{"formula": "ordered Ga0.5Al1.5O3", "sg": "R-3, No. 148", "xc": "r²SCAN", "m*_DOS (electrons) [m_0]": 0.39, "Nc at 300 K [cm⁻³]": 6.2e+18, "energy separation between the two lowest conduction bands [eV]": 1.78, "mh* [m_0]": 3.2, "valence-band density-of-states effective mass [m_0]": 9.6, "valence band effective density of states Nv at 300 K [cm⁻³]": 7.5e+20}
{"formula": "NpO5Se", "sg": "P2_1/m, No. 11", "xc": "r2SCAN+rVV10 shifted to the HSE06 gap", "optical absorption edge at 1 μm⁻¹ (direct transitions only) [eV]": 3.78, "calculated blueshift of the absorption onset from the bandgap [eV]": 0.37, "optical absorption edge at 10 μm⁻¹ (direct transitions only) [eV]": 4.84, "direct contribution to the absorption coefficient at 589 nm [per μm]": 0.00, "maximum theoretical PV efficiency for a 0.5-micrometer-thick absorber (direct absorption only) [%]": 0.5}
{"formula": "Fe3Ti2Hf", "sg": "P4/mmm, No. 123", "xc": "r²SCAN", "mean atomic volume [Å³ per atom]": 13.6}
{"formula": "Cr8GaZn3S16", "sg": "R3m, No. 160", "xc": "r²SCAN", "dNN(Ga–S) [Å]": 2.32, "dNN(Zn–S) [Å]": 2.33, "dNN(Cr–S) [Å]": 2.39}
{"formula": "SrAg3O4", "sg": "Pm-3n", "xc": "r²SCAN", "real part ε1 of the complex permittivity for 633 nm light": 4.3, "absorptive part ε2 of the complex permittivity for 633 nm light": 2.7}
{"formula": "KBe2NpBr8", "sg": "R-3", "xc": "r2SCAN+rVV10", "calculated electronic band gap [eV]": 1.93}
{"formula": "cadmium metagermanate (CdGeO3)", "sg": "C2/c, No. 15", "xc": "r²SCAN", "energy above the hull (EAH) [meV atom⁻¹]": 5, "cohesion energy [eV per atom]": 4.33, "density ρ [g/cm^3]": 5.94, "lab value": "density = 5.7 g/cm³ (diopside type, direct density measurement)"}
{"formula": "magnesium manganese orthosilicate olivine", "xc": "r2SCAN+U", "VB1–VB2 splitting in the spin channel of the VBM [eV]": 0.00}
{"formula": "Pa2TeO8", "sg": "C2/m, No. 12", "xc": "r2SCAN shifted to the HSE06 gap", "optical absorption edge at 1 μm⁻¹ (direct transitions only) [eV]": 4.32, "calculated blueshift of the absorption onset from the bandgap [eV]": 0.62, "optical absorption edge at 10 μm⁻¹ (direct transitions only) [eV]": 4.67, "direct contribution to the absorption coefficient at 589 nm [per μm]": 0.00, "maximum theoretical PV efficiency for a 0.5-micrometer-thick absorber (direct absorption only) [%]": 0.0}
{"formula": "CuCs2Cl2F4", "sg": "I4/mmm, No. 139", "xc": "r²SCAN", "net magnetization [μ_B/atom]": 0.00}
{"formula": "C11H18Cl2N4OZn", "sg": "P-1, No. 2", "xc": "r2SCAN+rVV10 shifted to the HSE06 gap", "optical absorption edge at 1 μm⁻¹ (direct transitions only) [eV]": 5.65, "calculated blueshift of the absorption onset from the bandgap [eV]": 0.08, "optical absorption edge at 10 μm⁻¹ (direct transitions only) [eV]": 5.79, "direct contribution to the absorption coefficient at 589 nm [per μm]": 0.00, "maximum theoretical PV efficiency for a 0.5-micrometer-thick absorber (direct absorption only) [%]": 0.0}
{"formula": "cubic N2H8TeBr6", "xc": "r2SCAN+rVV10", "electron band mass [m_0]": 0.37}
{"formula": "Ga2In2Au4Sr3", "sg": "P-3m1, No. 164", "xc": "r²SCAN", "Sr-4d N(EF) per eV per Sr atom": 0.44, "Au-5d N(EF) per eV per Au atom": 0.093, "In-5s N(EF) per eV per In atom": 0.059, "In-5p N(EF) per eV per In atom": 0.57, "Ga-4s N(EF) per eV per Ga atom": 0.032, "Ga-4p N(EF) per eV per Ga atom": 1.13}
{"formula": "Pd2Mg5Sc4", "sg": "P2/m, No. 10", "xc": "r²SCAN", "real part ε1 of the complex permittivity for 633 nm light": -6.9, "absorptive part ε2 of the complex permittivity for 633 nm light": 12}
{"formula": "Am2ZnRaO5", "sg": "I4/mcm, No. 140", "xc": "r²SCAN", "valence band effective density of states Nv at 300 K [cm⁻³]": 8.1e+19, "VB1–VB2 splitting in the spin channel of the VBM [eV]": 0.01, "energy separation between the spin-up and spin-down valence-band maxima [eV]": 1.90}
{"formula": "AuPt2Mg3Sc3", "sg": "P-62m, No. 189", "xc": "r²SCAN", "number of electrons in occupied 3d states per Sc atom": 1.9, "Sc 3d-band center vs. EF (occupied states) [eV]": -2.06, "number of electrons in occupied 5d states per Pt atom": 9.2, "Pt 5d-band center vs. EF (occupied states) [eV]": -3.64, "number of electrons in occupied 5d states per Au atom": 9.7, "Au 5d-band center vs. EF (occupied states) [eV]": -5.60}
{"formula": "Zn5In", "sg": "P4/mmm", "xc": "r²SCAN", "imaginary part of the interband dielectric function at 3 eV": 6.7, "imaginary part of the interband dielectric function at 5 eV": 1.0}
{"formula": "Nb2TaTi6", "sg": "Ibam, No. 72", "xc": "r²SCAN", "E_f [eV per atom]": 0.07}
{"formula": "RuTiAs", "sg": "Pnma, No. 62", "xc": "r²SCAN", "bulk resistivity times mean free path along the axis where the product is largest [×10⁻¹⁶ Ω m²]": 21.2}
{"formula": "SrCuS2", "sg": "P4/nmm", "xc": "r²SCAN", "Sr-4d N(EF) per eV per Sr atom": 0.029, "Cu-3d N(EF) per eV per Cu atom": 0.40, "S-3p N(EF) per eV per S atom": 0.38}
{"formula": "BiInPt", "sg": "F-43m, No. 216", "xc": "r²SCAN", "plasma energy ħω_p [eV]": 5.88, "RMS Fermi velocity [×10⁵ m/s]": 9.63, "ρ0 × λ [×10⁻¹⁶ Ω m²]": 14.0}
{"formula": "Ca3PbPo4", "sg": "Pmmm", "xc": "r2SCAN + spin-orbit coupling", "Eg (r2SCAN+SOC) [eV]": 0.71}
{"formula": "AlGaAg2Ca", "sg": "Imm2, No. 44", "xc": "r²SCAN", "number of electrons in occupied 4d states per Ag atom": 9.8, "Ag 4d-band center vs. EF (occupied states) [eV]": -5.26, "number of electrons in occupied 4s states per Ga atom": 1.3, "Ga 4s-band center vs. EF (occupied states) [eV]": -6.59, "number of electrons in occupied 4p states per Ga atom": 2.8, "Ga 4p-band center vs. EF (occupied states) [eV]": -2.58}
{"formula": "CuPtNi2", "sg": "Cmmm, No. 65", "xc": "r²SCAN", "L* value": 84, "a* (CIELAB colour)": 1, "b* (CIELAB color)": 4, "C*ab": 4}